Calculated properties

| formula | space group | functional | remark | formation energy per atom [eV per atom] | experiment |
|---|---|---|---|---|---|
| trigonal Na₂Li₄UO₆ | P3̄m1 | r2SCAN+D3(BJ)-ATM | - | -2.3 | - |
| YTaN2O | Fmmm | RPA@r2SCAN | doubtful: it includes the strain energy of another functional's geometry | -2.0 | - |
| cubic SrPbZrVO₆ | F4̄3m | vdW-DF-C09 | doubtful: it includes the strain energy of another functional's geometry | -2.9 | - |
| tetragonal LaOs₂In₂B | P4/mmm | BEEF-vdW | - | -0.2 | - |
| NaCl-type yttrium monoselenide | - | rSCAN | - | -2.0 | - |
| Zr2V4TaMoGe4 | I4mm | PET-OMAD-S (machine-learned potential) | - | -0.5 | - |
| monoclinic MgGaAlS₃Se | Cc | r²SCAN | - | -1.2 | - |
| monoclinic CH₇P₇O₄ | Pc | r2SCAN+rVV10 | doubtful: it includes the strain energy of another functional's geometry | -0.4 | - |
| tetragonal WCo₂Al₃ | P4/mmm | GGA-PBEsol | - | -0.4 | - |
| trigonal Ca₂YSe₃ | P3̄m1 | HSE | - | -2.1 | - |
| Sc4PtCu2Ga | R-3m | r²SCAN | - | -0.7 | - |
| tetragonal La₅Ag₂Sn | I4/mcm | GGA-PBEsol | - | -0.3 | - |
| trigonal Ga₂B₂N₃P | P3m1 | HSE | doubtful: it includes the strain energy of another functional's geometry | -0.4 | - |
| monoclinic Ca₂P₂O₇ (calcium pyrophosphate) | C2/m | r2SCAN+D3(BJ)-ATM | doubtful: it includes the strain energy of another functional's geometry | -3.0 | Ca2P2O7 (phase not stated): formation enthalpy = -797 kcal/mol (308 K) |
| orthorhombic Ti₂Ta₃Nb₃ | Immm | SevenNet-0 (machine-learned potential) | - | 0.0 | - |
| rhombohedral LaHI₂ | R3m | rVV10 | - | -1.6 | - |
| monoclinic SnGe₅S₃Te₃ | Cm | PET-OMat-S (machine-learned potential) | - | -0.2 | - |
| Co2B3 | P63/mmc | TPSS | doubtful: it includes the strain energy of another functional's geometry | -0.1 | - |
| tetragonal Ni₆InSb | P4/mmm | SCAN+rVV10 | doubtful: it includes the strain energy of another functional's geometry | -0.1 | - |
| tetragonal Ti₃Pd₅ | P4/mmm | r²SCAN | - | -0.6 | - |
| tetragonal Y₂TiIrSi₂ | P4̄m2 | HSE | doubtful: it includes the strain energy of another functional's geometry | -1.0 | - |
| tetragonal MnCo₂In₃ | P4/mmm | rVV10 | doubtful: it includes the strain energy of another functional's geometry | 0.2 | - |
| orthorhombic Ru₂PtMn | Pmmm | GGA-PBEsol | - | 0.0 | - |
| Mg3RuPd2Pb3 | P-62m | HSE | doubtful: it includes the strain energy of another functional's geometry | -0.3 | - |